| Formula | Symmetry | System | Functional | Result |
|---|---|---|---|---|
| MgCdSn2O6 | R3 | - | LDA | calculated widest DOS gap near the Fermi level E_F 1.616 eV; calculated highest occupied to lowest unoccupied eigenvalue gap 1.616 eV |
| monoclinic Ge2Si3 | C2/m | In(Ge) center (next to 1 Ge and 3 Si), 1 in 12 | SevenNet-l3i5 (machine-learned potential) | substitutional energy 0.7 eV |
| orthorhombic ZrVP (zirconium vanadium phosphide) | Pnma | (0 0 1) facet, 15.6 Å film | PET-MAD-S 1.6 (machine-learned potential) | surface energy σ 2.4 J/m2 |
| B2NP | R3m | (11-20) surface, 7.2 Å film | LDA | mean nearest-neighbour distance 1.621 Å; separation of the film's two opposite outermost atomic planes 6.570 Å; shortest interatomic contact 1.465 Å |